BeB2 (beryllium diboride) (F-43m, #216) by the RPA on two polymorphs (on r2SCAN's orbitals) → energy above the other polymorph in the random phase approximation 91 meV atom⁻¹
cristobalite-type boron arsenate by the RPA on two polymorphs (on r2SCAN's orbitals) → energy above the other polymorph in the random phase approximation -24 meV atom⁻¹